dimerized Ge(100) (2×1) fully covered by OH/H pairs, one per dimer, with the OH groups in line along one side of the row, Zr atom (in Cl3Zr; bonded to 3 Cl, and to 2 O of the surface) of reacted ZrCl4 (split into Cl3HOZr (with OH from the slab, on O) and Cl (on Ge)), at a coverage of 0.78/nm² by PBEsol ΔSCF on r2SCAN+rVV10 geometries (remark: not checked against measurements; other products may be lower; less sure, as electrons probably drifted into a level that the hole pulls down; less sure for a transition metal in a compound) → E<sub>B</sub>(Zr 3d5/2) − E<sub>B</sub>(Zr 3d5/2 of Zr bonded to 4 Cl in gas-phase ZrCl<sub>4</sub>) -2.53 eV
ZrO<sub>2</sub>(-111) (monoclinic, clean surface), surface Zr atom (bonded to 5 O, and to Cl of the adsorbate; 1.0 Å below the adsorbate-free surface's top heavy atom; one of 2 alike) beside the adsorbed product of the step SiCl3* → SiCl2* + Cl* (earlier: Si2Cl6 dissociates at its bond to SiCl3; SiCl3 = trichlorosilyl), at a coverage of 0.75/nm² by r2SCAN ΔSCF on r2SCAN+rVV10 geometries (remark: its lab check passed, but had no case like this; the product may have lower forms; less sure for a transition metal in a compound) → Zr 3d5/2 core-level shift with respect to the substrate line 0.27 eV, Zr 3d5/2 CLS in the initial-state approximation, relative to the substrate peak 0.17 eV, Zr 3d5/2 core-level shift from the substrate line (final-state part only) 0.10 eV